1. monoclinic nitrogen dioxide [P2_1/c]: r2SCAN+rVV10 (remark: doubtful) electron effective mass m* 3.92 m0
2. tetragonal N2 O1 Ta1 Y1 [P4mm], under 10 GPa pressure: HLE17 electron effective mass m* 0.25 m0
3. rhombohedral Al1 O6 Sc1 Zn3 [R3m], under 3 GPa pressure: r²SCAN electron effective mass m* 0.37 m0
4. triclinic C8H16N2O8S2 [P-1], -1.5% uniaxial deformation along [001], cell otherwise fixed: r2SCAN+D3(BJ) (remark: doubtful) electron effective mass m* 4.03 m0